{"formula": "gaseous Ni(CH3N(CH3)CHCH(CH3)O)(dmap)", "case": "dmap: 1-dimethylamino-2-propoxide", "xc": "ωB97M-V//ωB97X-V", "remark": "spin-contaminated", "energy of the quartet relative to the doublet [kJ/mol]": 34.9}
{"formula": "gaseous ZrF", "xc": "PBE0-D3(BJ)", "remark": "a ground state's spin is unsure", "energy of the quartet relative to the doublet [kJ/mol]": -10.5}
{"formula": "gaseous Ni(CH3N(CH3)CH2CH(CH2)O)(dmap)", "case": "dmap: 1-dimethylamino-2-propoxide", "xc": "r2SCAN-D4//ωB97X-D3(BJ)", "energy of the quartet relative to the doublet [kJ/mol]": 24.3}
{"formula": "gaseous Ir(NH2NH)F5", "xc": "ωB97M-V//ωB97X-D3(BJ)", "remark": "spin-contaminated; strong spin-orbit coupling is left out", "energy of the quartet relative to the doublet [kJ/mol]": 40.8}
{"formula": "gaseous Co(dmamp)2", "case": "dmamp: 1-dimethylamino-2-methyl-2-propoxo", "xc": "r2SCAN-D4//PBE0-D3(BJ)", "energy of the quartet relative to the doublet [kJ/mol]": 44.3}
{"formula": "gaseous Co(MeCp)2", "xc": "PBE0-D3(BJ)", "remark": "a ground state's spin is unsure", "energy of the quartet relative to the doublet [kJ/mol]": 22.0}
{"formula": "gaseous CoCp2", "xc": "ωB97M-V//PBE0-D3(BJ)", "remark": "a ground state's spin is unsure", "energy of the quartet relative to the doublet [kJ/mol]": 11.2}
{"formula": "gaseous IrBr4", "xc": "ωB97M-V//PBE0-D3(BJ)", "remark": "a ground state's spin is unsure", "energy of the quartet relative to the doublet [kJ/mol]": 9.3}
{"formula": "gaseous CoHCl3", "xc": "PW6B95-D3(BJ)//ωB97X-D3(BJ)", "remark": "spin-contaminated; a species has a lower, rearranged form", "energy of the quartet relative to the doublet [kJ/mol]": 22.2}
{"formula": "gaseous Ni(CH3N(CH3)CH2C(CH3)O)(dmap)", "case": "dmap: 1-dimethylamino-2-propoxide", "xc": "r2SCAN-D4//ωB97X-D3(BJ)", "energy of the quartet relative to the doublet [kJ/mol]": 28.5}